PBEsol gives TaTiSi2P2 [P4mm] a resistivity times mean free path, ρλ (in the basal plane) of 15.63 10⁻¹⁶ Ω m², a resistivity times mean free path, ρλ (along c) of 53.75 10⁻¹⁶ Ω m², a Poisson's ratio (Hill average) of 0.276, a longitudinal speed of sound in a polycrystal of 6.589 km/s, a transverse speed of sound in a polycrystal of 3.665 km/s and an elastic Debye temperature of 497.7 K.
PBEsol predicts that rhombohedral Y₂MoAl₃ [R-3m, no. 166] has a resistivity times mean free path, ρλ (in the basal plane) of 17.87 10⁻¹⁶ Ω m², a resistivity times mean free path, ρλ (along c) of 16.30 10⁻¹⁶ Ω m², a Poisson's ratio (Hill average) of 0.247, a longitudinal speed of sound in a polycrystal of 5.991 km/s, a transverse speed of sound in a polycrystal of 3.473 km/s and an elastic Debye temperature of 425.5 K.
r2SCAN predicts that BaPdSi2 [R-3m] has a resistivity times mean free path, ρλ (in the basal plane) of 16.43 10⁻¹⁶ Ω m² and a resistivity times mean free path, ρλ (along c) of 43.77 10⁻¹⁶ Ω m².
PBEsol gives tetragonal Ti₄CuZn [P4/mmm, no. 123] a resistivity times mean free path, ρλ (in the basal plane) of 13.62 10⁻¹⁶ Ω m², a resistivity times mean free path, ρλ (along c) of 26.76 10⁻¹⁶ Ω m², a Poisson's ratio (Hill average) of 0.331, a longitudinal speed of sound in a polycrystal of 5.785 km/s, a transverse speed of sound in a polycrystal of 2.907 km/s and an elastic Debye temperature of 391.4 K.
PBEsol gives tetragonal Ta₄CoP [I422, no. 97] a resistivity times mean free path, ρλ (in the basal plane) of 44.43 10⁻¹⁶ Ω m², a resistivity times mean free path, ρλ (along c) of 61.55 10⁻¹⁶ Ω m², a Poisson's ratio (Hill average) of 0.266, a longitudinal speed of sound in a polycrystal of 5.389 km/s, a transverse speed of sound in a polycrystal of 3.044 km/s and an elastic Debye temperature of 407.6 K.
PBEsol gives TiWCu [P4/nmm] a resistivity times mean free path, ρλ (in the basal plane) of 9.595 10⁻¹⁶ Ω m², a resistivity times mean free path, ρλ (along c) of 16.83 10⁻¹⁶ Ω m², a Poisson's ratio (Hill average) of 0.298, a longitudinal speed of sound in a polycrystal of 5.297 km/s, a transverse speed of sound in a polycrystal of 2.841 km/s and an elastic Debye temperature of 389.0 K.
r2SCAN gives Ca2ZnPtN [P4/mmm] a resistivity times mean free path, ρλ (in the basal plane) of 15.73 10⁻¹⁶ Ω m², a resistivity times mean free path, ρλ (along c) of 13.49 10⁻¹⁶ Ω m², a Poisson's ratio (Hill average) of 0.279, a longitudinal speed of sound in a polycrystal of 4.581 km/s, a transverse speed of sound in a polycrystal of 2.536 km/s and an elastic Debye temperature of 320.4 K.
r2SCAN predicts that hcp cadmium (pressure: 3 GPa) has a resistivity times mean free path, ρλ (in the basal plane) of 12.44 10⁻¹⁶ Ω m² and a resistivity times mean free path, ρλ (along c) of 11.51 10⁻¹⁶ Ω m².
PBEsol predicts that rhombohedral Li₂Zn₃Al [R-3m, no. 166] has a resistivity times mean free path, ρλ (in the basal plane) of 13.63 10⁻¹⁶ Ω m², a resistivity times mean free path, ρλ (along c) of 13.38 10⁻¹⁶ Ω m², a Poisson's ratio (Hill average) of 0.196, a longitudinal speed of sound in a polycrystal of 5.254 km/s, a transverse speed of sound in a polycrystal of 3.230 km/s and an elastic Debye temperature of 424.7 K.
WC gives tetragonal NbZn [P4/mmm, no. 123] a resistivity times mean free path, ρλ (in the basal plane) of 7.418 10⁻¹⁶ Ω m² and a resistivity times mean free path, ρλ (along c) of 21.56 10⁻¹⁶ Ω m².
LDA gives face-centered cubic gold ([111] axis strained uniaxially by -0.75%) a resistivity times mean free path, ρλ (in the basal plane) of 8.451 10⁻¹⁶ Ω m² and a resistivity times mean free path, ρλ (along c) of 8.516 10⁻¹⁶ Ω m².
BEEF-vdW gives HfSn2 [I4/mmm] a resistivity times mean free path, ρλ (in the basal plane) of 9.444 10⁻¹⁶ Ω m² and a resistivity times mean free path, ρλ (along c) of 9.920 10⁻¹⁶ Ω m².
PBEsol predicts that tetragonal TaTiZnGa [I-4m2, no. 119] (using the ZrTiZnGa cell parameters) has a resistivity times mean free path, ρλ (in the basal plane) of 9.650 10⁻¹⁶ Ω m² and a resistivity times mean free path, ρλ (along c) of 28.75 10⁻¹⁶ Ω m².
r2SCAN predicts that rhombohedral CaPdGaGe [R3m, no. 160] has a resistivity times mean free path, ρλ (in the basal plane) of 12.70 10⁻¹⁶ Ω m² and a resistivity times mean free path, ρλ (along c) of 18.94 10⁻¹⁶ Ω m².
r2SCAN gives HfPtAg2 [I4/mmm] (on the lattice of HfPtPd2) a resistivity times mean free path, ρλ (in the basal plane) of 11.48 10⁻¹⁶ Ω m² and a resistivity times mean free path, ρλ (along c) of 40.26 10⁻¹⁶ Ω m².
PBEsol predicts that rhombohedral AgAl₄Si [R-3m, no. 166] has a resistivity times mean free path, ρλ (in the basal plane) of 11.05 10⁻¹⁶ Ω m², a resistivity times mean free path, ρλ (along c) of 31.09 10⁻¹⁶ Ω m², a Poisson's ratio (Hill average) of 0.323, a longitudinal speed of sound in a polycrystal of 5.913 km/s, a transverse speed of sound in a polycrystal of 3.022 km/s and an elastic Debye temperature of 383.9 K.
r2SCAN gives tetragonal TaSn [I4/mmm, no. 139] (using the VSn cell parameters) a resistivity times mean free path, ρλ (in the basal plane) of 8.836 10⁻¹⁶ Ω m² and a resistivity times mean free path, ρλ (along c) of 19.55 10⁻¹⁶ Ω m².
BEEF-vdW gives tetragonal Zr₂Nb [I4/mmm, no. 139] (using the Ta₂Nb cell parameters) a resistivity times mean free path, ρλ (in the basal plane) of 4.485 10⁻¹⁶ Ω m² and a resistivity times mean free path, ρλ (along c) of 7.202 10⁻¹⁶ Ω m².
r2SCAN predicts that tetragonal RhCu [P4/nmm, no. 129] has a resistivity times mean free path, ρλ (in the basal plane) of 8.158 10⁻¹⁶ Ω m² and a resistivity times mean free path, ρλ (along c) of 10.18 10⁻¹⁶ Ω m².
r2SCAN predicts that tetragonal TiRh₂Al [P4/mmm, no. 123] has a resistivity times mean free path, ρλ (in the basal plane) of 9.147 10⁻¹⁶ Ω m².
r2SCAN gives rhombohedral BaSrAuZn [R3m, no. 160] a resistivity times mean free path, ρλ (in the basal plane) of 16.52 10⁻¹⁶ Ω m² and a resistivity times mean free path, ρλ (along c) of 23.20 10⁻¹⁶ Ω m².
PBEsol predicts that tetragonal BaAgGa [P4/nmm, no. 129] has a resistivity times mean free path, ρλ (in the basal plane) of 11.96 10⁻¹⁶ Ω m², a resistivity times mean free path, ρλ (along c) of 68.93 10⁻¹⁶ Ω m², a Poisson's ratio (Hill average) of 0.306, a longitudinal speed of sound in a polycrystal of 2.543 km/s, a transverse speed of sound in a polycrystal of 1.345 km/s and an elastic Debye temperature of 148.6 K.
PBEsol predicts that Nb [Im-3m] (-2% biaxial strain in the (001) plane) has a resistivity times mean free path, ρλ (in the basal plane) of 3.716 10⁻¹⁶ Ω m², a resistivity times mean free path, ρλ (along c) of 3.863 10⁻¹⁶ Ω m², an energy relative to the unstrained cell of 12.19 meV/atom and a mean in-plane stress, positive in tension of -5.811 GPa.
PBEsol predicts that Mg2Pd3Zn [P4/mmm] has a resistivity times mean free path, ρλ (in the basal plane) of 14.07 10⁻¹⁶ Ω m², a resistivity times mean free path, ρλ (along c) of 10.12 10⁻¹⁶ Ω m², a Poisson's ratio (Hill average) of 0.322, a longitudinal speed of sound in a polycrystal of 4.797 km/s, a transverse speed of sound in a polycrystal of 2.458 km/s and an elastic Debye temperature of 333.2 K.